crystal  system  functional  remark  forward reaction barrier [eV]  energy difference between final and initial states, E_f − Ei [eV]
O3≡Si• dangling bond near the SiO2/Si(110) interface  4.3 Å into the amorphous SiO2 from interface 2, total charge 0, reaction: Si-H + H2O → Si-OH + H2  RPBE  one path at one site in one model; may include a change elsewhere in the stack; the reactants have a lower arrangement; not checked against measurements  0.79  -1.20